Computed values

[GGA-PBEsol] BaCu4P2 in Cmmm (remark: without LO-TO splitting): highest-frequency Γ mode without LO–TO splitting = 344 cm⁻¹
[BEEF-vdW] Ge4 Hf1 Ta4 Ti2 Zr1 in Amm2, no. 38, at 16 GPa: D(E) averaged from about 0.4 eV below to about 0.4 eV above EF = 0.529 states/eV per atom
[LDA] MoSi2-type Ti2Zn in I4/mmm: D(E) averaged from about 0.2 eV below to about 0.2 eV above EF = 1.006 states/eV per atom, Fermi velocity averaged over the Fermi surface = 2.698 10⁵ m/s
[vdW-DF3-opt1] C2 Si1 Sn1 Y6 in Fm-3m, no. 225: D(E) averaged from about 0.4 eV below to about 0.4 eV above EF = 0.409 states/eV per atom
[LDA] Al1 B3 P2 Sb2 in Cmm2, no. 35, at 6 GPa: average volume per atom = 15.6 A^3/atom
[GGA-PBEsol] Cu2SiTe3 in Imm2 (remark: without LO-TO splitting): highest-frequency Γ mode without LO–TO splitting = 344 cm⁻¹
[GGA-PBEsol] Al1 Ti3 Zn2 in P4/mmm, no. 123: lowest zone-center optical phonon frequency (negative if imaginary) = 113.0 cm⁻¹
[GGA-PBEsol] PbGe in Imm2 (remark: metallic, and in good metals electrons carry most of the heat; the lattice part leaves out scattering by electrons, so may be too high): lowest zone-center optical phonon frequency (negative if imaginary) = 31.74 cm⁻¹, direction-averaged lattice contribution to the thermal conductivity at 300 K = 3.723 W m⁻¹ K⁻¹
[r2SCAN+D3(BJ)] Cu2 K2 S4 Th1 in C2/m, no. 12, at 1.5 GPa: average volume per atom = 21.9 A^3/atom
[GGA-PBEsol] SnSi3 in R3m, -0.8% biaxial strain in the (0001) plane: average volume per atom = 23.0 A^3/atom
[LDA+U] Ag1 Cu1 F6 in P312, no. 149, +3.6% shear strain between [11-20] and [1-100] (remark: doubtful: a missing or small moment may come from starting with too little spin, or none): largest single-site spin moment (m_max) = 0.000 Bohr magnetons, strain energy = 0.962 meV per atom, shear stress = 0.747 GPa
[GAM] Al1 H3 Rb3 Sb3 Sc2 in R3, no. 146 (remark: doubtful): CBM effective mass = 1.30 m0